First-principles data

According to LAK on r²SCAN geometries, an O atom (bonded to 1 In and 3 Zn; 2.96 Å from the defect) at an O vacancy (charge +2; the missing O was bonded to 2 In and 1 Ga; nearest metals In at 2.3 Å, In at 2.3 Å, Ga at 3.2 Å, Ga at 3.3 Å and Ga at 3.3 Å) in amorphous InGaZnO_x (In/Ga/Zn molar ratio 1/1/2) (remark: such values missed their lab check; a learned potential made the glass; includes a lasting rearrangement of the glass) has a ¹⁷O C_Q of -3.18 MHz. According to PBEsol, the band of the antisymmetric Si-O stretch of O bonded to two Si (one mode per cell) at the reacting site after the step O-H* + SiMe3(OEt) → O-SiMe2(OEt)* + CH4 on α-cristobalite SiO2(101) surface with 4.9 single silanol groups per nm² (slab model with a cell area of 1.6 nm²) (remark: not checked against measurements; the product may have lower forms) has an infrared band strength per cell for out-of-plane polarisation of 310 km/mol.